{"compound": "TlV₃O₈", "space_group": "P2₁/m", "method": "DFT-r2SCAN", "formation enthalpy [eV atom⁻¹]": -2.3}
{"compound": "CoAlO₂", "space_group": "R3̄m", "method": "DFT-r2SCAN", "mean atomic volume [Å3/atom]": 10}
{"compound": "Sc₃S₄", "space_group": "Cmmm", "system": "wavelength: 1064, thickness: 10", "method": "PBEsol, from the optical spectrum", "ħω_p (Drude) [eV]": 3.82}
{"compound": "Li₂CaAg₄", "space_group": "I4/mmm", "method": "DFT-r2SCAN", "K0 [GPa]": 52}
{"compound": "TlMg2SbO6", "space_group": "P-1", "method": "r2SCAN+rVV10", "formation enthalpy [eV atom⁻¹]": -2.0}
{"compound": "TlCu3In6SiTe13", "space_group": "R3", "method": "r2SCAN+rVV10", "crystal density [g/cm3]": 5.87, "E_compound − E_competing phases [meV atom⁻¹]": 42, "cohesion energy [eV atom⁻¹]": 3.14}
{"compound": "ordered Hf₀.₅Ti₀.₅B₂", "space_group": "P6/mmm", "method": "DFT-r2SCAN", "ρλ [10⁻¹⁶ Ω m²]": 22.2, "ρλ along the best axis [10⁻¹⁶ Ω m²]": 19.9, "worst-axis ρλ product [10⁻¹⁶ Ω m²]": 28.9, "charge-current spin polarization Pj (majority spin positive) [%]": 0.00}
{"compound": "ordered GeSe₀.₅S₀.₅", "space_group": "Pmn2₁", "method": "r2SCAN+D4", "formation enthalpy [eV atom⁻¹]": -0.2}
{"compound": "Cu₂TaNbO₆", "space_group": "C2/m", "method": "r2SCAN+U", "mean atomic volume [Å3/atom]": 14}
{"compound": "Th₂As₃S", "space_group": "Pmma", "method": "r2SCAN+rVV10, from the optical spectrum", "ħω_p (Drude) [eV]": 4.73}
{"compound": "LaSi₂", "space_group": "P6/mmm", "method": "r2SCAN, from the optical spectrum", "ħω_p (Drude) [eV]": 6.14}
{"compound": "ordered Cs₂Te₁.₅S₁.₅(100)", "space_group": "P2₁", "method": "r2SCAN+rVV10", "specific surface energy [J m-2]": 0.3}
{"compound": "tetragonal SnP", "method": "DFT-r2SCAN", "charge-current spin polarization Pj (majority spin positive) [%]": 0.00, "lowest Drude plasma frequency in any crystal direction [eV]": 2.88, "plasma frequency maximized over polarization directions [eV]": 8.85, "ρλ [10⁻¹⁶ Ω m²]": 12.7, "ρλ along the best axis [10⁻¹⁶ Ω m²]": 9.0, "worst-axis ρλ product [10⁻¹⁶ Ω m²]": 71.1}
{"compound": "ZnInSe₂", "space_group": "P3m1", "method": "DFT-r2SCAN", "net magnetic moment μ [μB/atom]": 0.0}
{"compound": "TiNb2Cu", "space_group": "P4/nmm", "system": "(001) surface", "method": "DFT-r2SCAN", "specific surface energy [J m-2]": 2.0}
{"compound": "Pb₄Bi₃Fe₂Cr₃O₁₆", "space_group": "Cm", "method": "r2SCAN+U", "elastic shear modulus [GPa]": 28, "E-modulus [GPa]": 75}
{"compound": "IrBO₃", "space_group": "R3̄c", "system": "temperature: 300", "method": "Boltzmann equation in the hybrid HSE06", "average lattice thermal conductivity at 300 K (HSE06) [W/(m·K)]": 84.5, "min. principal κL (300 K, BTE, HSE06) [W/(m·K)]": 77.71, "HSE06 Boltzmann-transport lattice thermal conductivity anisotropy (highest/lowest direction) at 300 K": 1.13, "average fractional linewidth Γ/ω at T = 300 K from the HSE06 phonon BTE [%]": 0.48, "relative weight of the Wigner coherence term in κ_lat at 300 K (BTE with the HSE06 hybrid functional) [%]": 0.35}
{"compound": "CsLuSnS4", "space_group": "P-1", "method": "HSEsol", "calculated minimum direct band gap [eV]": 2.61, "calculated band gap with SOC [eV]": 2.43, "crystal density [g/cm3]": 4.47, "E_compound − E_competing phases [meV atom⁻¹]": -14}
{"compound": "Rh₃Sn₂Ge", "space_group": "P6̄2m", "method": "DFT-r2SCAN", "crystal density [g/cm3]": 9.16, "E_compound − E_competing phases [meV atom⁻¹]": 77, "cohesion energy [eV atom⁻¹]": 4.91, "DOS(EF) [per eV per atom]": 0.27}
{"compound": "LaY2C4", "space_group": "C2/m", "system": "(112) surface", "method": "r2SCAN+rVV10", "specific surface energy [J m-2]": 0.9}
{"compound": "Ge₂ON₂", "space_group": "Amm2", "method": "DFT-r2SCAN", "crystal density [g/cm3]": 4.09, "E_compound − E_competing phases [meV atom⁻¹]": 50, "cohesion energy [eV atom⁻¹]": 4.65}
{"compound": "KSrHg₂Sb₂", "space_group": "P3̄m1", "method": "DFT-r2SCAN", "K0 [GPa]": 24}
{"compound": "Ag₂CuSbTe₄(112)", "space_group": "I4̄2m", "method": "r2SCAN+rVV10", "specific surface energy [J m-2]": 0.4}
{"compound": "Ca₂CrVO₆", "space_group": "P2₁/c", "method": "r2SCAN+U", "K0 [GPa]": 191}